First-principles data

Compound; Symmetry; Functional; Clamped-ion dielectric permittivity ε(∞); ε_ionic; Refractive index n; Birefringence; Below-gap reflectance; α_e [Å³ per formula unit]
La2MoTe3O12; Pnma; r2SCAN; 3.86; 8.19; 1.97; 0.049; 0.106; 34.3
Cu4FeGe2S7; C2; r²SCAN and PBEsol+U; 11.5; 1.75; 3.39; 0.160; 0.296; 47.6